{"compound": "TiSiC2", "space_group": "P3m1", "system": "uniaxial strain ε = -0.5% along [0001]", "method": "GGA-PBEsol", "unit cell dimension a [Å]": 3.246, "unit cell dimension c [Å]": 5.032, "density [g/cc]": 3.617, "average nearest-neighbor distance ⟨d_NN⟩ [Å]": 1.912, "min. C–1NN distance [Å]": 1.879, "distance from carbon to the furthest atom in its first coordination sphere [Å]": 2.108}
{"compound": "In4P3As", "space_group": "Cm", "method": "GGA-PBEsol", "unit cell dimension a [Å]": 13.90, "lattice constant b [Å]": 4.194, "unit cell dimension c [Å]": 7.260, "density [g/cc]": 4.997, "average nearest-neighbor distance ⟨d_NN⟩ [Å]": 2.553, "conventional unit-cell parameter β [°]": 100.1}